Simulation summary

We ran r²SCAN+U on BiCrWO6 (P42nm) and found that its rms vibrational amplitude of bismuth in the c direction at 298 K is 0.067 Å, its rms vibrational amplitude of bismuth in a direction perpendicular to c at 298 K is 0.086 Å, its rms vibrational amplitude of chromium in the c direction at 298 K is 0.057 Å, its rms vibrational amplitude of chromium in a direction perpendicular to c at 298 K is 0.064 Å, its rms vibrational amplitude of tungsten in the c direction at 298 K is 0.053 Å and its rms vibrational amplitude of tungsten in a direction perpendicular to c at 298 K is 0.059 Å.
When n-type conduction in trigonal Sr5Bi2Te2S6 (P-3m1) is calculated with r²SCAN + spin-orbit coupling (remark: The undoped crystal's own electrons and holes change the coefficient by 10 μV/K or more up to 10¹⁸ per cm³ at 600 K and up to 10¹⁸ at 900 K, and the second set's often at heavier doping and lower temperature too. Those values hang on the gap, and on giving electrons and holes the same relaxation time. r2SCAN usually makes a gap too narrow. HSE06 gives these bands a gap of 0.61 eV), the absolute Seebeck coefficient S(T = 300 K) at doping level N = 1e+18 cm⁻³ is -300 μV/K, the absolute Seebeck coefficient S(T = 300 K) at doping level N = 1e+19 cm⁻³ is -108 μV/K and the absolute Seebeck coefficient S(T = 300 K) at doping level N = 1e+20 cm⁻³ is -38 μV/K.